DFT results

We ran LDA on USeTe(110) surface (#62) (3.7 Å thick) and found that its net spin moment is 0.67 μB per atom.

We ran LDA (VWN) on Co3CuO (Pm-3m) and found that its net spin moment is 0.75 μB per atom.

We ran r2SCAN on TaMnNi3Rh3 intermetallic (#38) and found that its net spin moment is 0.71 μB per atom.

When the (10-11) surface of Nb7Mn6 intermetallic (#166) (4.2 Å thick) is calculated with r2SCAN, the net spin moment is 1.42 μB per atom.

We ran AM05 on Ba2TiRuO6 (barium titanium ruthenium oxide) (#225) and found that its net spin moment is 0.20 μB per atom.

We ran HSEsol on BaCa2RuFe2O9 (#156) and found that its net spin moment is 0.80 μB per atom.

When the (110) surface of NbRu2Fe intermetallic (#123) (11.0 Å thick) is calculated with mBEEF, the net spin moment is 1.05 μB per atom.

When Hf3MnPd2 intermetallic (#99) is calculated with HSE06, the net spin moment is 0.57 μB per atom.

When the (100) surface of Cs2RbMnO4 (cesium rubidium manganese oxide) (#44) (12.5 Å thick) is calculated with HSE06, the net spin moment is 0.25 μB per atom.

When TaRuPt4 intermetallic (#216) is calculated with HSE03, the net spin moment is 0.23 μB per atom.

When the (110) surface of ZrNbMn2 intermetallic (#123) (6.5 Å thick) is calculated with LDA, the net spin moment is 0.57 μB per atom.

When CeIr2Ge2 (P4/nmm) is calculated with SOGGA, the net spin moment is 0.10 μB per atom.

When MnFeAs (P-62m) is calculated with r2SCAN, the net spin moment is 1.60 μB per atom.

We ran r2SCAN on Ni and found that its net spin moment is 0.72 μB per atom. Measurements on it find a saturation moment per atom of 0.61 μB (fcc).

We ran WC on the (001) surface of VNbO4 (I41/a) (7.6 Å film) and found that its net spin moment is 0.33 μB per atom.

We ran HSE06 on the (0001) surface of VPt3 (P63/mmc) (4.5 Å film) and found that its net spin moment is 0.52 μB per atom.

We ran HISS on the (10-10) surface of Fe2Co3Ge (P-3m1) (3.4 Å film) and found that its net spin moment is 2.08 μB per atom.

We ran optPBE-vdW on the (001) surface of CrPd5Au6 intermetallic (#71) (17.9 Å thick) (remark: not the ground state) and found that its net spin moment is 0.32 μB per atom.

When Ti6Al2C (Fm-3m) is calculated with r2SCAN, the net spin moment is 0.25 μB per atom.

We ran r2SCAN on the (110) surface of HfNbMnCo (F-43m) (8.7 Å film) and found that its net spin moment is 0.65 μB per atom.

When CoPt2Ni9 intermetallic (#164) is calculated with PBEsol, the net spin moment is 0.68 μB per atom.

We ran BLYP on the (11-20) surface of KRhF6 (potassium rhodium fluoride) (#166) (11.3 Å thick) and found that its net spin moment is 0.25 μB per atom.

When a nanosheet of RhMn3Te8 (rhodium manganese telluride) (#166) (1 monolayer) is calculated with LDA, the net spin moment is 0.66 μB per atom.

When the (010) surface of BaCuCrTe3 (barium copper chromium telluride) (#11) (8.4 Å thick) is calculated with optB88-vdW, the net spin moment is 0.50 μB per atom.